Calculated properties

With r2SCAN, we obtain for Ca₂LiN₂Ni in P4₂/mnm, no. 136 a largest site-resolved magnetic moment of 0.73 Bohr magnetons, a net magnetization of 0.13 T and an energy gain of the FM state over the most stable alternative spin configuration of 2 meV per magnetic atom. With r2SCAN, we obtain for FeK₄Te₃ in P2₁/m, no. 11 a largest site-resolved magnetic moment of 3.32 Bohr magnetons, a net magnetization of 0.00 T and an energy gain of the FM state over the most stable alternative spin configuration of -5 meV per magnetic atom.